With r²SCAN+D3(BJ), we obtain for InSb in P4/nmm, #129 (cell parameters taken from InBi) a minimum optical phonon frequency ω_min at the Γ point (imaginary modes negative) of 43.48 cm^-1.